Simulation summary

r2SCAN+rVV10 gives Al0.67Sc0.33N:As (wurtzite, 4.17% of anion sites substituted) (fully relaxed, single Al32Sc16N46As2 SQS) (remark: not checked against measurements) a lattice parameter a of 3.288 Å and a lattice constant c of 5.078 Å. PBEsol (partly with r2SCAN force constants) + T-matrix gives Ni at the C position (NiC) in 4H-CSi (polytype 4H, cubic (k) C lattice site, charge state 0) (remark: not checked against measurements; from a small supercell, whose images affect the defect strongly) a resonant frequency of phonon–defect scattering of 3.5 THz.